Computed values

Ge on Cu sites at the (211) twin boundary in θ-CuAl$_{2}$, substitutional at the most open Cu site, one solute per 0.74 nm² / r²SCAN (remark: not checked against measurements) / E$_{seg}$ vs. substitutional solute in bulk CuAl$_{2}$ (E$_{seg}$ < 0: segregation favored) 0.09 eV